DFT results

At the DFT-r2SCAN level, Hg₂PO₃F [Ibam] shows a principal EFG component V_zz at the Hg site of -36.6 ×10²¹ V/m², a quadrupole asymmetry parameter for mercury of 0.04, a Hg NQCC (absolute value) of 342 MHz and a Hg NQR frequency ν_NQR (highest line) of 171 MHz.
According to r2SCAN with HSE06 band edges, scandium on the aluminum site (Sc_Al) in Ba₆Sc₂Al₄O₁₅ [P2/c] (4g site at (0.25, 0.25, 0.05)) (remark: further charges may be stable) has a (-/2-) defect level below the bottom of the conduction band of 0.14 eV.